Computed values

According to harmonic transition-state theory on rev-vdW-DF2, the reaction CNH* → CN* + H* on Al/Ni-terminated NiAl(110) precovered with 6.4 CN per nm² (0.94 nm² cell) (remark: this method missed its lab check on clean surfaces' barriers; the layer rearranges into a higher form than its reference, and a lower one may exist) has a decadic logarithm of the forward rate coefficient in s⁻¹ at 200 °C of -2.3, a decadic logarithm of the forward rate coefficient in s⁻¹ at 300 °C of 0.3, a decadic logarithm of the forward rate coefficient in s⁻¹ at 400 °C of 2.1 and a log10 of the reverse reaction rate per site in s⁻¹ at unit coverages and 300 °C of 3.2. At the r2SCAN+rVV10 level, wurtzite AlN with 16.7% Gd on the cation sublattice ((0001) film, in-plane biaxial strain +1%, a single quasi-random Al40Gd8N48 configuration) shows a cell volume divided by the number of cation sites of 23.31 Å³, a lattice parameter ratio c/a of 1.554, a u_avg (wurtzite internal parameter) of 0.3888 and a mean of the two in-plane normal stresses (positive in tension) of 3.5 GPa. At the PBEsol on HSE06 geometries level, the carbon–zinc complex (C_Si–Zn_Si) in Si (charge -1, spin 1/2, about Cs symmetry, nucleus: Zn with 1 C at 2.12 Å and 3 Si at 2.42 to 2.53 Å, part of the defect, 2.51 Å from the atom with the most spin) shows a ⁶⁷Zn quadrupolar coupling constant CQ of 24.1 MHz and a Voronoi spin population of the atom of 0.093 electrons. At the RPBE//rev-vdW-DF2 level, the reaction CH3CH2CH2CH* → CH3CH2CH2C* + H* on N/Ti-terminated TiN(100) (remark: not checked against measurements) shows a ΔE_rxn (species adsorbed separately) of 0.74 eV. At the transition-state theory on r2SCAN+rVV10 level, the reaction MoCl5 → MoCl4* + Cl* at a full inhibitor layer of acetic acid (bound by AcOH → C2H3O2* + ½ H2; 6.8 per nm²) on pristine Co(0001) (1.47 nm² surface unit cell, gas-phase pressure of 10 Pa) (remark: not checked against measurements; each molecule is taken to wait as the bound ion; from a constrained structure, not a true saddle; the adsorbed precursor is ionized, so this holds only at about one per cell; the inhibitors move aside, over an unknown barrier; with estimated vibrations) shows an Arrhenius activation energy of the reaction from the adsorbed state at 400 °C of 1.43 eV, a log10 of the frequency factor for reaction of the adsorbed molecule in s⁻¹ at 400 °C of 12.1, a log10 of the surface reaction rate constant relative to the adsorbed state, k in s⁻¹, T = 400 °C of 1.4 and a log10 of forward reaction events per site per second at 400 °C, disregarding the reverse reaction of 0.9. At the optB88-vdW//r2SCAN+rVV10 level, the reaction HfI4 → HfI3* + I* (with one of the surface's OH pulled off it and onto the Hf in the product's settled form) on Cu2O(100) with 5.6 bridging OH per nm² (a model of copper's native oxide) (1.43 nm² cell) (remark: r2SCAN+rVV10 missed its lab check on barriers; a lower path may exist; the saddle covers only part of the step) shows an ETS relative to the separated reactants of -1.30 eV. According to ωB97M-V//ωB97X-D3(BJ), gaseous RuOF2 (name: difluorooxoruthenium) has an energy change on structural relaxation of the anion after vertical electron attachment of -0.42 eV. According to r²SCAN, a Zn atom (bonded to 4 O; 2.57 Å from the defect) at interstitial H (charge -1; as a hydroxyl; nearest metals Zn at 2.4 Å, Zn at 2.5 Å, Zn at 2.6 Å, In at 3.3 Å and Ga at 3.4 Å) in low-density a-InGaZnO4 model with ρ = 5.53 g·cm⁻³ (remark: not checked against measurements; a learned potential made the glass; it may ionize in a larger cell; metals trap two of the electrons, and in HSE06 such forms are almost never as stable as charge +1; includes a lasting rearrangement of the glass; without the cell's charged background, about 0.2 eV higher per unit of positive charge; with the core hole its sign may differ) has a Zn 1s BE shift (initial state only) vs. mean Zn BE of the defect-free film of 0.40 eV and an initial-state Zn 1s core-level binding energy shift relative to the same atom in the defect-free structure of 0.11 eV. According to ωB97M-V//ωB97X-D3(BJ), gaseous BiMe3 (name: trimethylbismuth) has an IE_ad of 7.96 eV. At the harmonic transition-state theory on RPBE//rev-vdW-DF2 level, loss of one H atom from adsorbed CH2OH to the surface, forming HCHO* and H*, on Al-terminated CuAl2(001) (θ phase) shows a decadic logarithm of the forward rate coefficient in s⁻¹ at 200 °C of 8.2, a decadic logarithm of the forward rate coefficient in s⁻¹ at 300 °C of 8.9, a decadic logarithm of the forward rate coefficient in s⁻¹ at 400 °C of 9.5 and a log10 of the reverse reaction rate per site in s⁻¹ at unit coverages and 300 °C of 0.2. At the harmonic transition-state theory on r2SCAN+rVV10//rev-vdW-DF2 level, CH3CCH2(a) → CH3CCH(a) + H(a) on the W(110) facet (remark: the same calculation in rev-vdW-DF2 missed its lab check on barriers; the saddle is mainly another motion than the bond's breaking) shows a decadic logarithm of the forward rate coefficient in s⁻¹ at 200 °C of 13.0, a decadic logarithm of the forward rate coefficient in s⁻¹ at 300 °C of 13.0, a decadic logarithm of the forward rate coefficient in s⁻¹ at 400 °C of 13.0 and a log10 of the reverse reaction rate per site in s⁻¹ at unit coverages and 300 °C of -1.4. According to PBE0-D3(BJ)//ωB97X-D3(BJ), the gas-phase dissociative ionization e⁻ + GeCl2(py) → GeCl2⁺ + pyridine + 2 e⁻ (py: pyridine) (remark: not checked against measurements) has a thermochemical threshold at 0 K of 11.04 eV. According to r2SCAN+rVV10//rev-vdW-DF2, Si3H8* → SiH3SiH2SiH2* + H* on C49 TiSi2(021) (Si-terminated, a < c < b setting) (remark: the same calculation in rev-vdW-DF2 missed its lab check; an adsorbate has partly split; the barrier may be too low, as DFT didn't follow the whole path) has an activation energy (Ea) relative to the adsorbed reactant state of 0.24 eV. According to r2SCAN ΔSCF on r2SCAN+rVV10 geometries, a C atom (in C3H6O2; bonded to 2 O and C, and to C of the surface) of reacted EtCOOH (turned into C4H9O2 (with CH3 from the slab, on Si)) on SiO2(101) (α-cristobalite, OSiMe3: 2.4 nm⁻², OH: 2.4 nm⁻²) (0.61 nm⁻² coverage) (remark: not checked against measurements; one of several forms of this termination; other products may be lower) has a core-level C 1s binding-energy shift (relative to C bonded to 2 O and C in gaseous EtCOOH) of -2.37 eV, an initial-state part of the C 1s shift (relative to C bonded to 2 O and C in gaseous EtCOOH) of -0.87 eV and a final-state (screening) part of the C 1s shift (relative to C bonded to 2 O and C in gaseous EtCOOH) of -1.50 eV. At the r2SCAN+rVV10 level, SrTiO3 perovskite ((111) film, 0% epitaxial strain, R3c structure) (remark: not checked against measurements; its symmetry isn't settled) shows a relative contribution of O orbitals to the VB edge of 0.98 and a Ti character of the CBM of 0.93. According to HSE06 (relaxed in HSE06), interstitial O in a non-crystalline In-Ga-Zn mixed oxide (In:Ga:Zn = 1:3:6 by moles of metal) (average over sites, Fermi energy at the conduction band bottom, with respect to ½O2) (remark: a learned potential made the glass; not checked against measurements, and a related check on crystals missed) has an energy of formation for charge state 0 of 0.94 eV, an energy of formation for charge state -1 of 0.18 eV and an energy of formation for charge state -2 of -1.46 eV. At the vdW-DF2 level, ZnCl2 adsorbed on the bare (111) facet of Cu (coverage 1.14 per nm², reacted: split into ZnCl (on Cu) and Cl (on Cu), 1 Zn-Cl bond opened) (remark: the same calculation in r2SCAN+rVV10 missed its lab check; other products may be lower) shows a reactive adsorption energy from the gas (negative if exothermic) of -1.05 eV. At the B2GP-PLYP-D3(BJ)//ωB97X-D3(BJ) level, the gas-phase dissociation PhCHO → Ph + HCO (parent molecule: benzaldehyde) (remark: not checked against measurements) shows a bond dissociation energy (BDE) at 0 K of 4.20 eV. According to r²SCAN, diffusion of interstitial gallium in 4H-SiC (P6_3mc) (path: the lowest for long-range travel within one plane, charge +3) (remark: a rival form or path lies close; not checked against measurements) has a volume of migration, defined as +∂Em/∂p of 1.7 Å³, a slope of migration energy vs. tensile biaxial strain in the (001) plane of 74 meV/%, a min. dE_m/dε over orientations (uniaxial stress ∥ [100], tensile ε > 0) of 0 meV/% and an upper limit over orientations of the slope of hopping barrier versus tensile strain, uniaxial loading along [100] of 60 meV/%. According to DD-RSH-CAM, sodium at the molybdenum position (Na_Mo) in 2H-MoS2 (remark: a lower state may be missing) has a lower limit of the stable charge states of -2 e. At the rev-vdW-DF2 level, Ga_Ti in Al3Ti(110) (Al-terminated, site depth 4.0 Å) shows a Ga height above the topmost atoms of the clean surface of -3.51 Å, a distance of Ga from the ideal lattice position of 0.51 Å, a distance between Ga and the closest Al atom of 2.76 Å, a QTAIM charge of Ga of -0.74 e and a maximum host-atom displacement Δr_max of 0.44 Å. At the LAK + Boltzmann transport with a constant mean free path level, orthorhombic La3Sn7 (Cmmm) (after r2SCAN structural relaxation, unit cell with a < c < b) (remark: not checked against measurements) shows an orbital magnetoresistance with the field perpendicular to the current (three-axis average, field × mean free path = 100 T nm) of 7.5 %, an orbital magnetoresistance with the field perpendicular to the current (three-axis average, field × mean free path = 1000 T nm) of 130 %, an orbital contribution to the longitudinal magnetoresistance at Bλ = 100 T nm, averaged over x, y and z of 3.8 % and an orbital contribution to the longitudinal magnetoresistance at Bλ = 1000 T nm, averaged over x, y and z of 44 %. According to HSE06 on r2SCAN+rVV10 geometries, wurtzite Al0.67Sc0.33N with 8.33% Y on the cation sublattice ((0001) film, equibiaxial strain +1%, one SQS realization (Al28Sc16Y4N48), lowest unconstrained path found for polarization switching in 48 f.u.) (remark: not checked against measurements) has an energy barrier to polarisation reversal, ΔEb of 51.7 meV per formula unit. At the optB88-vdW//rev-vdW-DF2 level, the (011) surface plane of orthorhombic RhSi (Pnma) (outer planes as cut: Rh2/Rh2/Si2/Si2 at depths of 0.0/0.3/1.0/2.1 Å, axes: 5.6 × 3.1 × 6.4 Å) (remark: not checked against measurements) shows a surface energy (at mid-range chemical potentials) of 2.65 J/m².